crystal & symmetry & system & method & remark & result \\
\hline
the gas-phase reaction TeMe(SiMe3) → TeMe + SiMe3 & - & - & a collision-limit estimate on PBE0-D3(BJ) & not checked against measurements; spin-orbit coupling is treated only roughly & log₁₀ of the upper-bound high-pressure-limit rate coefficient in s⁻¹ at 200 °C -11.8; log₁₀ of the upper-bound high-pressure-limit rate coefficient in s⁻¹ at 300 °C -6.6; log₁₀ of the upper-bound high-pressure-limit rate coefficient in s⁻¹ at 400 °C -2.9 \\
Br atom loss from gaseous PtOBr to form PtO & - & - & CCSD(T)//ωB97X-D3(BJ) & not checked against measurements; some of this molecule's thresholds have a large triples correction; a ground state's spin is unsure & dissociation energy at 0 K 2.79 eV \\
4H-SiC & P63mc & vacancy of Si, 4H polytype, charge -3, spin 1/2, on the quasi-cubic site of Si, about Cs symmetry, nucleus: C with 4 Si at 1.87 to 1.91 Å, 3.15 Å from the atom with the most spin & r²SCAN on HSE06 geometries & rough, as it's sensitive to the k-mesh; in a test radical the isotropic part was over 25% off the all-electron value & ¹³C isotropic hyperfine parameter a_iso -3.89 MHz; axial component b of the carbon-13 hyperfine tensor (A∥ = a + 2b) 2.40 MHz \\
aqueous cleavage of the Ge-O bond of Ge(OH)2F-OSiH3 (a cluster model of SiGe's oxide) by H2O2 (keeping its O-O bond) & - & explicit solvation by 3 further H2O, 1 mol dm⁻³ etchant, by an associative mechanism & r²SCAN-D4/SMD//B3LYP-D4 & this method missed its lab check & Gibbs free energy of association of the separated reactants into the reactant complex at 25 °C 13.7 kJ/mol; ΔG‡(TS1) vs. separated reactants (Ge–O formation + H transfer, 25 °C) 14.8 kJ/mol; relative Gibbs energy of intermediate 1 (adduct, 25 °C, separated reactants = 0) 7.4 kJ/mol; G_rel of the 2nd TS (H transfer, 25 °C, reference: reactants at infinite separation) 22.0 kJ/mol; G_rel of intermediate 2 (adduct, 25 °C, reference: reactants at infinite separation) 26.1 kJ/mol; G(TS3, Ge-O breaking) − ΣG(isolated reactants) at 25 °C 41.2 kJ/mol \\